Task: estimate the PET-OMAD-S (machine-learned potential) result for 15R-SiC [R3m].
Answer: E_f -0.3 eV per atom
Measurements on SiC (R3m) find a formation enthalpy of -65.6 kJ/mol (15R, 298 K).

Q: What does LAK give for LaBi2FeO6 [R3, No. 146] (remark: doubtful: it includes the strain energy of another functional's geometry)?
A: The E_f is -2.0 eV per atom.

Task: estimate the MACE-MPA-0 (machine-learned potential) result for YScSi2O7 [C2/c, No. 15] (33% unlike-species pairs, C2 ordering).
Answer: E_f -3.3 eV per atom

Q: What does SevenNet-l3i5+D3(BJ) (machine-learned potential) give for SrZrO3 [R3m]?
A: The E_f is -3.3 eV per atom.
As measured, SrZrO3 (Pnma) has a formation enthalpy of -1767.3 kJ/mol (298 K).